First-principles data

Compound, Space group, Functional, ⟨V_Bader⟩(Li) [Å^3], ⟨V_Bader⟩(Pt) [Å^3], ⟨V_Bader⟩(B) [Å^3]
LiPt3B, "P-62m, No. 189", r2SCAN, 3.6, 19.8, 5.8